crystal, case, method, remark, result
"V_O with H and F added, near the amorphous Al2O3/amorphous SiO2 interface", "a-Al2O3 side of interface 1, d = 0.6 Å", r2SCAN, one site in one model; includes a wider rearrangement of the stack; the same calculation in HSE06 missed its lab check, (+2/0) charge transition level above the VBM of amorphous Al2O3 2.02 eV
a Ga vacancy near the interface of Al2O3 on As-terminated In0.5Ga0.5As(001), "2.4 Å into the In0.5Ga0.5As from interface 2, the lower As-terminated (001) face of In0.5Ga0.5As against Al2O3, at a site bonded to 4 As", HSE06, one site in one model; one charge is only metastable; the defect moves or rebonds away from this site; not converged with the cell's size; this method missed its lab check, "(+3/+1) charge transition level above the VBM of amorphous Al2O3 3.51 eV; E_CBM(a-Al2O3) − ε(+3/+1) 1.93 eV; trap energy ET − EV for the +2/+1 transition, with respect to the In0.5Ga0.5As valence band -0.74 eV; (+2/+1) charge transition level below the CBM of In0.5Ga0.5As 1.26 eV; (+2/+1) charge transition level above the VBM of amorphous Al2O3 2.84 eV; E_CBM(a-Al2O3) − ε(+2/+1) 2.60 eV"
Al-vacancy defect near the interface between Al2O3 and Al0.25Ga0.75N(0001), "Al0.25Ga0.75N (000-1) N-face against Al2O3, interface 2, 4.1 Å into Al0.25Ga0.75N, site bonded to 4 N", HSE06, one site in one model; this method missed its lab check, "(-1/-2) charge transition level above the VBM of amorphous Al2O3 3.03 eV; E_CBM(a-Al2O3) − ε(-1/-2) 2.40 eV; trap energy ET − EV for the -2/-3 transition, with respect to the Al0.25Ga0.75N valence band 2.41 eV; (-2/-3) charge transition level below the CBM of Al0.25Ga0.75N 1.30 eV; (-2/-3) charge transition level above the VBM of amorphous Al2O3 3.46 eV; E_CBM(a-Al2O3) − ε(-2/-3) 1.98 eV"